Computed values

## Hf2SiGeO8 (space group I-4m2)
MS2 results
mixing enthalpy with respect to I41/amd HfSiO4 and I41/amd HfGeO4: 6.273 meV atom⁻¹